Simulation summary

With HSE06, we obtain for a Si_Hf-Sc_Hf pair in polar orthorhombic HfO2 (Pca21) (charge 0, spin 1/2, about C1 symmetry, nucleus: Sc with 7 O at 2.03 to 2.57 Å, part of the defect, 2.57 Å from the atom with the most spin) (remark: a lower, rearranged state exists; the electron may be partly the host's own) a net unpaired spin inside the atomic Voronoi polyhedron of -0.002 electrons and a Nd↑ − Nd↓ in the atom's PAW sphere of -0.002 electrons.
With r2SCAN on HSE06 geometries, we obtain for an O_i-P_C pair in 4H-SiC (P63mc) (4H polytype, charge 0, spin 1/2, on the quasi-cubic site of C, about C1 symmetry, nucleus: P with 1 O at 1.56 Å and 3 Si at 2.11 to 2.14 Å, part of the defect, 2.91 Å from the atom with the most spin) (remark: this charge is never the stable one; probably depends on the cell's size; sensitive to the k-mesh) a net unpaired spin inside the atomic Voronoi polyhedron of 0.055 electrons.